Simulation summary

Within r2SCAN with spin–orbit coupling, CuSnAsS4 (Imma) (remark: The undoped crystal's own electrons and holes change the coefficient by 10 μV/K or more up to 10¹⁸ per cm³ at 300 K, up to 10¹⁹ at 600 K and up to 10²⁰ at 900 K, and the second set's often at heavier doping and lower temperature too. Those values, of which some even have their sign reversed, hang on the gap, and on giving electrons and holes the same relaxation time. r2SCAN usually makes a gap too narrow. HSE06 gives these bands a gap of 0.66 eV) is found to have an intrinsic a-axis conductivity normalised by the relaxation time τ at 300 K of 0.014 ×10¹⁸ per Ω m s, an intrinsic a-axis conductivity normalised by the relaxation time τ at 600 K of 0.60 ×10¹⁸ per Ω m s, an intrinsic a-axis conductivity normalised by the relaxation time τ at 900 K of 2.7 ×10¹⁸ per Ω m s, a conductivity-to-relaxation-time ratio (undoped, b direction, 300 K) of 0.0081 ×10¹⁸ per Ω m s, a conductivity-to-relaxation-time ratio (undoped, b direction, 600 K) of 0.42 ×10¹⁸ per Ω m s and a conductivity-to-relaxation-time ratio (undoped, b direction, 900 K) of 2.1 ×10¹⁸ per Ω m s. defect stannite ZnGa2Se4 was studied in r2SCAN, where its root mean square atomic displacement (Zn, ∥ c, 298 K) equals 0.107 Å, its rms displacement of Zn perpendicular to c at 298 K equals 0.115 Å, its root mean square atomic displacement (Ga, ∥ c, 298 K) equals 0.103 Å, its rms displacement of Ga perpendicular to c at 298 K equals 0.096 Å, its root mean square atomic displacement (Se, ∥ c, 298 K) equals 0.096 Å and its rms displacement of Se perpendicular to c at 298 K equals 0.098 Å.